DFT results

With DFT-r2SCAN, we obtain for near-interfacial V_O defect with one F atom added, a-HfO2 on a-InGa3Zn2O8 (a-HfO2 side of interface 2, d = 0.1 Å) (remark: one site in one model; the defect moves or rebonds away from this site; a lower structure may be missing; not checked against measurements) a binding energy (positive if bound) relative to interstitial F 4.0 Å into the amorphous HfO2, Fermi level at the VBM of amorphous InGa3Zn2O8 of 0.13 eV.